K2HgF5 [No. 123]; PBEsol (remark: without LO-TO splitting); top optical phonon: 480 cm⁻¹
Cu3In2 [C2/m]; PBEsol (remark: without LO-TO splitting); top optical phonon: 183 cm⁻¹
Y3PSe2 [No. 164]; PET-OMat-S (machine-learned potential) (remark: without LO-TO splitting); top optical phonon: 296 cm⁻¹
Sn2Pb2CGe3 [No. 25]; PET-OMat-S (machine-learned potential) (remark: without LO-TO splitting); top optical phonon: 387 cm⁻¹
HfZr4Se10 [P-3m1]; rVV10 (remark: without LO-TO splitting); top optical phonon: 248 cm⁻¹
Be2ZnHgS4 [No. 111], +1% biaxial strain in (001), no Poisson relaxation; HSE06 (remark: without LO-TO splitting); top optical phonon: 533 cm⁻¹
Ta3W2Co [No. 123]; r²SCAN (remark: without LO-TO splitting); top optical phonon: 222 cm⁻¹
Ti2CuGe [No. 123], +1% biaxial strain parallel to (001); optB88-vdW (remark: without LO-TO splitting); top optical phonon: 296 cm⁻¹
SrCuAs [P63/mmc]; HISS (remark: without LO-TO splitting); top optical phonon: 199 cm⁻¹
NaSrIrH6 [No. 216]; LDA (remark: without LO-TO splitting); top optical phonon: 2058 cm⁻¹
LaBiGa2O6 [No. 44]; SevenNet-0+D3(BJ) (machine-learned potential) (remark: without LO-TO splitting); top optical phonon: 660 cm⁻¹
Zn2Ni3In [No. 166]; PET-OMat-S (machine-learned potential) (remark: without LO-TO splitting); top optical phonon: 342 cm⁻¹